rev-vdW-DF2//r2SCAN+rVV10 gives tetrakis(dimethylamido)hafnium adsorbed on a full inhibitor layer of acetylacetone (enol) (bound by Hacac → C5H7O2* + ½ H2; 2.7 per nm²) on bare Co(0001) (1.47 nm² cell) (remark: not checked against measurements) an adsorption energy for molecular (undissociated) adsorption, negative if favorable of -0.62 eV.
r2SCAN+rVV10 gives Mo(C6H6)2 adsorbed on a full inhibitor layer of acetic acid (bound by AcOH → C2H3O2* + ½ H2; 7.4 per nm²) on bare tungsten(110) (simulation cell cross-section 1.48 nm²) (remark: not checked against measurements; a structure isn't fully relaxed) an adsorption energy for molecular (undissociated) adsorption, negative if favorable of -0.45 eV.
optB88-vdW//r2SCAN+rVV10 gives (1-ethyl-1,4-cyclohexadiene)(ethylbenzene)ruthenium adsorbed on a full inhibitor layer of acetylacetone (enol) (bound by Hacac → C5H7O2* + ½ H2; 2.5 per nm²), less one molecule per cell, on bare ruthenium(0001) (simulation cell cross-section 1.57 nm²) (remark: not checked against measurements) an adsorption energy for molecular (undissociated) adsorption, negative if favorable of -1.35 eV.
HSE06-D3(BJ)//r2SCAN+rVV10 gives MoO2Cl2 adsorbed on a full inhibitor layer of butylphosphonic acid (bound by BuPO3H2 + OH* → PC4H10O3* + H2O; 3.4 per nm²), less one molecule per cell, on OH-terminated amorphous TiO$_{2}$ (4.1 OH nm⁻²) (simulation cell cross-section 1.46 nm²) (remark: not checked against measurements; one patch of a glass that a learned potential made; the reference layer relaxed to a lower form) an adsorption energy for molecular (undissociated) adsorption, negative if favorable of -0.94 eV.
r2SCAN+rVV10 predicts that MoCl5 adsorbed on a full inhibitor layer of 1,3-dimethylimidazol-2-ylidene (bound by IMe + H* → C5H9N2*; 0.7 per nm²) on OH-terminated amorphous SiO$_{2}$ (4.1 OH nm⁻²) (simulation cell cross-section 1.45 nm²) (remark: not checked against measurements; includes a rearrangement of the surface; one patch of a glass that a learned potential made; the slab has a lower form) has an adsorption energy for molecular (undissociated) adsorption, negative if favorable of -2.20 eV.
optB88-vdW//r2SCAN+rVV10 gives bis(acetylacetonato)dioxomolybdenum adsorbed on AlN(0001), with NH2 on three in four of the top Al atoms and NH3 on the rest (1.00 nm² cell) (remark: not checked against measurements; crowded by its periodic images; the polar slab has an unscreened field) an adsorption energy for molecular (undissociated) adsorption, negative if favorable of -1.22 eV.
r2SCAN+rVV10 gives (cyclopentadienyl)trimethoxohafnium adsorbed on OH-terminated amorphous Ta$_{2}$O$_{5}$ (4.7 OH nm⁻²) (simulation cell cross-section 1.27 nm²) (remark: not checked against measurements; includes a rearrangement of the surface; one patch of a glass that a learned potential made; the slab has a lower form) an adsorption energy for molecular (undissociated) adsorption, negative if favorable of -2.38 eV.
optB88-vdW//r2SCAN+rVV10 gives tricarbonyl(cycloheptatriene)molybdenum adsorbed on a full inhibitor layer of butylphosphonic acid (bound by BuPO3H2 → PC4H10O3* + ½ H2; 5.9 per nm²), less one molecule per cell, on bare Mo(110) (1.54 nm² cell) (remark: not checked against measurements; the reference layer relaxed to a lower form) an adsorption energy for molecular (undissociated) adsorption, negative if favorable of -0.75 eV.
r2SCAN+rVV10 predicts that MoOF4 adsorbed on a full inhibitor layer of acetic acid (bound by AcOH → C2H3O2* + ½ H2; 5.6 per nm²) on bare TiN(100) (1.78 nm² cell) (remark: not checked against measurements; its electronic state is in doubt; the adsorbed precursor is ionized, so this holds only at about one per cell) has an adsorption energy for molecular (undissociated) adsorption, negative if favorable of -1.38 eV.
rev-vdW-DF2//r2SCAN+rVV10 predicts that hexanethiol adsorbed on amorphous HfO2 with 6.7 OH per nm² (1.19 nm² cell) (remark: not checked against measurements; one patch of a glass that a learned potential made) has an adsorption energy for molecular (undissociated) adsorption, negative if favorable of -1.08 eV.
optB88-vdW//r2SCAN+rVV10 predicts that bis(ethylcyclopentadienyl)ruthenium adsorbed on a full inhibitor layer of butanethiol (bound by BuSH → C4H9S* + ½ H2; 6.1 per nm²) on bare copper(111) (simulation cell cross-section 1.48 nm²) (remark: not checked against measurements) has an adsorption energy for molecular (undissociated) adsorption, negative if favorable of -0.65 eV.
optB88-vdW//r2SCAN+rVV10 gives SiHCl3 adsorbed on Si(100)-(2×1), with one Cl on each dimer atom (1.18 nm² cell) (remark: not checked against measurements) an adsorption energy for molecular (undissociated) adsorption, negative if favorable of -0.38 eV.
rev-vdW-DF2//r2SCAN+rVV10 predicts that Mo(CO)6 adsorbed on a full inhibitor layer of CF3COOH (bound by CF3COOH + OH* → C2O2F3* + H2O; 3.6 per nm²), less one molecule per cell, on amorphous Al2O3 with 7.2 OH per nm² (1.11 nm² cell) (remark: not checked against measurements; one patch of a glass that a learned potential made; the slab has a lower form) has an adsorption energy for molecular (undissociated) adsorption, negative if favorable of -0.78 eV.
HSE06-D3(BJ)//r2SCAN+rVV10 predicts that tricarbonyl(trimethylenemethane)ruthenium adsorbed on a full inhibitor layer of acetic acid (bound by AcOH + OH* → C2H3O2* + H2O; 4.5 per nm²), less one molecule per cell, on hydroxylated monoclinic ZrO2(-111), with 4.5 bridging OH per nm² (1.33 nm² cell) (remark: not checked against measurements) has an adsorption energy for molecular (undissociated) adsorption, negative if favorable of -1.00 eV.
r2SCAN+rVV10 gives Mo(CO)6 adsorbed on SiC (4H polytype, (0001) surface, one H bound to each top Si) (simulation cell cross-section 0.98 nm²) (remark: not checked against measurements; on the hexagonally stacked one of this polytype's two terraces) an adsorption energy for molecular (undissociated) adsorption, negative if favorable of -0.29 eV.
HSE06-D3(BJ)//r2SCAN+rVV10 gives bis(ethylcyclopentadienyl)ruthenium adsorbed on β-Si$_{3}$N$_{4}$(0001) surface terminated with 6.0 OH nm⁻² and 6.0 NH nm⁻² (simulation cell cross-section 1.50 nm²) (remark: not checked against measurements; the slab has a lower form) an adsorption energy for molecular (undissociated) adsorption, negative if favorable of -0.95 eV.
HSE06-D3(BJ)//r2SCAN+rVV10 gives tetrakis(tert-butoxo)hafnium adsorbed on amorphous WO3 with 4.1 OH per nm² (a model of tungsten's native oxide) (1.46 nm² cell) (remark: not checked against measurements; one patch of a glass that a learned potential made) an adsorption energy for molecular (undissociated) adsorption, negative if favorable of -1.39 eV.
rev-vdW-DF2//r2SCAN+rVV10 predicts that tetrakis(dimethylamido)hafnium adsorbed on a full inhibitor layer of butanethiol (bound by BuSH + OH* → C4H9S* + H2O; 5.2 per nm²), less one molecule per cell, on amorphous InGaZnO4 with 6.9 OH per nm² (1.16 nm² cell) (remark: not checked against measurements; one patch of a glass that a learned potential made; the slab has a lower form) has an adsorption energy for molecular (undissociated) adsorption, negative if favorable of -0.49 eV.
optB88-vdW//r2SCAN+rVV10 predicts that MoO2Cl2 adsorbed on a full inhibitor layer of butanal (bound by butanal → C4H7O* + H*; 3.8 per nm²) on pristine C54-TiSi$_{2}$(001) (simulation cell cross-section 1.57 nm²) (remark: not checked against measurements; includes a rearrangement of the surface; other bonds change too; the reference layer relaxed to a lower form; the slab has a lower form) has an adsorption energy for molecular (undissociated) adsorption, negative if favorable of -1.98 eV.